{"compound": "CdGeO3", "space_group": "R-3c", "system": "+1% biaxial strain in the (0001) plane", "method": "GGA-PBEsol", "minimum optical phonon frequency ω_min at the Γ point (imaginary modes negative) [cm-1]": 64.75}
{"compound": "33R-SiC", "space_group": "R3m", "method": "r²SCAN+rVV10", "remark": "doubtful: it includes the strain energy of another functional's geometry", "enthalpy of formation [eV/atom]": -0.36, "measured": "SiC (β, cubic, F-43m): formation enthalpy = -65.3 kJ/mol (298 K)"}
{"compound": "monoclinic RuCu3Al8", "space_group": "C2", "method": "MACE-MPA-0 (machine-learned potential)", "cell volume per atom [Å^3/atom]": 15.1}
{"compound": "Zn4Te2SSe", "space_group": "C2", "system": "C2 order", "method": "HSE06", "remark": "doubtful: it includes the strain energy of another functional's geometry", "configurational energy (Amm2 ordering taken as zero) [meV atom⁻¹]": -1.990}